## substitutional Cl on Al sites at the Al3Sc(111)/TiN(111) interface (N-terminated TiN), one solute atom per 0.87 nm², with TiN strained -3.4% and -3.4% to fit a 1:4 surface-cell match at 0° rotation
r²SCAN results
remark: not checked against measurements; an idealized interface, with no sites tried inside the TiN
segregation energy from a substitutional site in bulk Al3Sc (negative if bound) (most stable site): -0.88 eV

## silicon substituting for aluminum at the Σ3 (112)[1-10] symmetric tilt grain boundary in L1_2 Al3Sc, solute replacing Al at 0.4 Å from the GB plane, coverage of 1 atom per 1.64 nm²
r²SCAN results
remark: not checked against measurements
segregation energy from a substitutional site in bulk Al3Sc (negative if bound): -0.65 eV

## Cu substituting for Al at the coincidence interface of Al3Sc(111) with O-terminated α-quartz SiO2(0001), one solute atom per 0.87 nm², matched at 3:4 surface cells, rotated by 30°, SiO2 strained by 1.7% and 1.7%
r²SCAN results
remark: not checked against measurements; an idealized interface, with no sites tried inside the SiO2; the partner has distorted; a lower structure may exist; the solute relaxes over 1 Å off that site
segregation energy from a substitutional site in bulk Al3Sc (negative if bound) (most stable site): -0.89 eV

## P substituting for Sc at the coincidence interface of Al3Sc(111) with two sheets of graphene, substituting on the most open Sc site, one solute atom per 0.87 nm², matched at 3:16 surface cells, rotated by 30°, graphene strained by 1.8% and 1.8%
r2SCAN+rVV10 results
remark: not checked against measurements; an idealized interface, with no sites tried inside the graphene; the solute relaxes over 1 Å off that site
segregation energy from a substitutional site in bulk Al3Sc (negative if bound): -2.02 eV

## S replacing Al at the coincidence interface between Al3Sc(111) and Ti(0001), 0.87 nm² of interface per solute atom, supercell with 1:4 surface cells, rotation angle 0°, in-plane strains in Ti of -1.6% and -1.6%
GGA-PBEsol results
remark: not checked against measurements; an idealized interface, with no sites tried inside the Ti
segregation energy from a substitutional site in bulk Al3Sc (negative if bound) (most stable site): -1.26 eV

## Cl replacing Al at the coincidence heterointerface of Al3Sc(111) and the Ta-terminated (0001) face of WC-prototype TaN, Al replaced by a solute atom 3.6 Å from the interface, coverage one solute per 0.87 nm², 1 and 4 surface cells matched, relative rotation 0°, TaN strained -1.6% and -1.6%
r²SCAN results
remark: not checked against measurements; an idealized interface, with no sites tried inside the TaN
segregation energy from a substitutional site in bulk Al3Sc (negative if bound): -0.42 eV